compound; system; functional; remark; result
initially bare TiN(100), after adsorbing 2.8 F per nm²; 0.71 nm² cell; r2SCAN+rVV10; -; "electron work function 4.46 eV; work function shift with respect to the unmodified surface 1.66 eV"
clean Sc2O3(111) surface of the bixbyite phase; reaction Sc(HCOO)* + HCOOH(g) → Sc(HCOO)2* + H* (on O) at a top Sc atom (originally bonded to 5 O), 1.67 nm² supercell; RPBE//r2SCAN+rVV10; "not checked against measurements; a state may be metastable"; energy of reaction for ligand uptake -0.51 eV
OSG (SiCOH) with one methyl group per three Si atoms (modeled as Si30C10O55H30); reaction Si-O + H2O → Si-OH + H-O of one molecule with one Si-O bond, site selected as typical, Si–O distance 1.6 Å, first shell of 4 O for the attacked Si and 2 Si for the leaving O, Si–O–Si = 145°; r2SCAN+rVV10; "this method missed its lab check on reaction energies; the glass is a bond-switching model"; net reaction energy E_rxn (reference: molecule in vacuum and empty glass matrix, negative values favorable) 0.25 eV
bare Ru(0001); "reaction [C2H5S]* + Ru(tmm)(CO)3 → [C2H5S]Ru(tmm)(CO)2* + CO (Ru(tmm)(CO)3 = tricarbonyl(trimethylenemethane)ruthenium) at a full inhibitor layer of ethanethiol (bound by EtSH → C2H5S* + ½ H2; 6.3 per nm²), 1.57 nm² cell, gas at 10 Pa"; transition-state theory on optB88-vdW//r2SCAN+rVV10; "not checked against measurements; from a constrained structure, not a true saddle; the final products' energy is unknown; with estimated vibrations"; "lg(r_net / s⁻¹) per site, competing pathways excluded, T = 150 °C -56.0; lg(r_net / s⁻¹) per site, competing pathways excluded, T = 250 °C -45.5; lg(r_net / s⁻¹) per site, competing pathways excluded, T = 350 °C -38.4"
Cu substituting for Ru at the Σ7 (321)[-111] symmetric tilt grain boundary in CsCl-type RuAl; solute swapped for a Ru atom 2.9 Å from the plane of the boundary, one per 1.00 nm² of boundary area; r²SCAN; not checked against measurements; energy of the segregated solute minus that of the solute on a substitutional site in bulk RuAl 0.12 eV
w-GaN with Mg at 18.8% of the metal sites and charge-balancing vacancies at 6.25% of the N sites; fully relaxed, single Ga39Mg9N45 SQS; r2SCAN+rVV10; -; "average Born effective charge of Ga perpendicular to the c axis 2.51 e; average Born effective charge of Ga along the c axis 2.68 e; average Born effective charge of Mg perpendicular to the c axis 1.84 e; average Born effective charge of Mg along the c axis 1.90 e; average Born effective charge of N perpendicular to the c axis -2.55 e; average Born effective charge of N along the c axis -2.70 e"
bare Cu(100); ordered monolayer of the phosphonic acid C12H27O3P (R-PO(OH)2 → RPO3H* + ½ H2, R = dodecyl), 3.94 molecules per nm², 1 per cell; optB88-vdW on rev-vdW-DF2 geometries; "not checked against measurements; noisy by about 0.05 eV"; work function of the bare surface 4.87 eV
the gas-phase dissociative ionization e⁻ + InCl(NH2)2 → InCl(NH2)⁺ + NH2 + 2 e⁻; -; PBE0-D3(BJ)//ωB97X-D3(BJ); not checked against measurements; reaction threshold energy from thermochemistry at 0 K 10.28 eV